DFT results

a (001)-oriented KScTi2O6 surface (C2/c, no. 15) (film thickness 11.7 Å) was studied in HISS, where its computed min. direct gap equals 5.858 eV.